DFT results

When vacancy-assisted osmium migration in hafnium(IV) carbide (HfC) in #225 (C-site substitutional–vacancy pair, vacancy also on the C site) is calculated with r2SCAN meta-GGA, the Q_Bader(Os), lowest-energy state is -1.69 e, the Os magnetic moment in the lowest-energy configuration is 0 Bohr magnetons, the relaxation volume Ω_rel of the lowest-energy state is 17.4 Å³, the d_min(Os-Hf) in the lowest-energy configuration is 2.39 Å and the d_min(Os-C) in the lowest-energy configuration is 2.76 Å.